DFT results

Within r2SCAN, SnZn2SiN4 in I-4 is found to have a refractive indices for light polarised (across c) of 2.383 and a refractive indices for light polarised (along c) of 2.390.
La3AlS6 in Cmc21 was studied in r²SCAN and r²SCAN+rVV10, where its refractive indices for light polarised (along a) equals 2.361, its refractive indices for light polarised (along b) equals 2.327 and its refractive indices for light polarised (along c) equals 2.375.
Within r²SCAN and r²SCAN+rVV10, La2SrTe4 in I-42d is found to have a refractive indices for light polarised (across c) of 3.055 and a refractive indices for light polarised (along c) of 3.030.
Zn2MgTe3 in Cc was studied in r2SCAN, where its refractive indices for light polarised (along b) equals 2.588, its refractive indices for light polarised (at θ = 69° from z and φ = 0° from x) equals 2.590 and its refractive indices for light polarised (at θ = 21° from z and φ = 180° from x) equals 2.599.
WO5Se in Cc was studied in r2SCAN, where its refractive indices for light polarised (at θ = 75° from z and φ = 0° from x) equals 1.973, its refractive indices for light polarised (along b) equals 2.016 and its refractive indices for light polarised (at θ = 15° from z and φ = 180° from x) equals 2.303.
Within r2SCAN, ε-InSe is found to have a refractive indices for light polarised (across c) of 2.710 and a refractive indices for light polarised (along c) of 2.645.
kalsilite (KAlSiO4) in P63 was studied in r2SCAN, where its refractive indices for light polarised (across c) equals 1.537 and its refractive indices for light polarised (along c) equals 1.533. In the lab, it shows a refractive index of 1.537 (kalsilite, at 589 nm, in the basal plane) and a refractive index of 1.537 (kalsilite, at 589 nm, along c, natural mineral, 2.1% Na2O, 1.6% Fe2O3).
Within r2SCAN, AlIn4AgSe8 in P-42m is found to have a refractive indices for light polarised (across c) of 2.632 and a refractive indices for light polarised (along c) of 2.620.